DFT results

reaction N2H4* → 2 NH2* on Ru(0001) precovered with 1.3 dmbd per nm², 1.59 nm² cell, dmbd: 2,3-dimethylbutadiene by harmonic transition-state theory on r²SCAN+rVV10//rev-vdW-DF2 (remark: the same calculation in rev-vdW-DF2 missed its lab check on clean surfaces' barriers; any barrier to entering the layer is left out) → log10 of the reactive sticking coefficient at 300 °C, neglecting site blocking by the layer 0.0